Calculated properties

Ag3Sn [Pmmn], (001) surface, D0a structure, axes b < c < a, 15.6 Å slab, relaxed in the 1×1 cell, cut between atomic planes 1.75 Å apart, with Ag and Sn outermost on both sides, for the Ag atom 0.89 Å below the outermost atom by DFT (r2SCAN) => outward relaxation relative to the bulk-terminated position 0.06 Å, in-plane displacement from the bulk position 0.03 Å, Bader effective charge Q -0.10 e, d_min(Ag-Ag) 2.941 Å